Simulation summary

Calculations on ZrO2 (zirconia) in Pca21 (polar orthorhombic structure, axes b < c < a, in shear on (001) along [100], other stresses relaxed) with r2SCAN meta-GGA (remark: not checked against measurements; the functionals may not fail in the same way) yield a critical engineering shear strain at the stress peak of 6.5 %.
With DFT (PBEsol), we obtain for NiGe (nickel germanide) in Pnma (MnP-type structure, axes b < a < c, in shear on (010) along [001], other stresses relaxed) (remark: not checked against measurements) a critical engineering shear strain at the stress peak of 10.5 %.
Calculations on HfO2 (hafnium oxide) in Pca21 (polar orthorhombic structure, axes b < c < a, in shear on (001) along [100], other stresses relaxed) with RPBE (remark: not checked against measurements; the functionals may not fail in the same way) yield a critical engineering shear strain at the stress peak of 3.5 %.
Calculations on Ru (ruthenium) in Fm-3m (in shear on (110) along [1-10], other stresses relaxed) with RPBE (remark: not checked against measurements; in r2SCAN an instability sets in before the peak) yield a critical engineering shear strain at the stress peak of 26.3 %.
Calculations on WSe2 (tungsten diselenide) in P63/mmc (2H polytype, in shear on (0001) along [1-100], other stresses relaxed) with r2SCAN+rVV10 (remark: not checked against measurements) yield a critical engineering shear strain at the stress peak of 5.2 %.
Calculations on intermetallic CuZn in Pm-3m (in shear on (112) along [-1-11], other stresses relaxed) with RPBE (remark: not checked against measurements; so low a stress is rough, and there may be a later peak; the crystal gives way abruptly) yield a critical engineering shear strain at the stress peak of 4.9 %.
Calculations on titanium aluminum nitride (Ti2AlN) in P63/mmc (MAX-phase structure, in shear on (0001) along [2-1-10], other stresses relaxed) with RPBE (remark: not checked against measurements) yield a critical engineering shear strain at the stress peak of 15.2 %.
Calculations on SiO2 (silica) in P41212 (α-cristobalite structure, in shear on (001) along [010], other stresses relaxed) with r2SCAN meta-GGA (remark: not checked against measurements; the functionals may not fail in the same way; the crystal gives way abruptly) yield a critical engineering shear strain at the stress peak of 6.6 %.
Calculations on RuO2 (ruthenium dioxide) in P42/mnm (rutile-type structure, in shear on (001) along [010], other stresses relaxed) with DFT (PBEsol) (remark: not checked against measurements) yield a critical engineering shear strain at the stress peak of 31.5 %.
With DFT (PBEsol), we obtain for ScN in Fm-3m (in shear on (111) along [11-2], other stresses relaxed) (remark: not checked against measurements; in r2SCAN an instability sets in before the peak) a critical engineering shear strain at the stress peak of 42 %.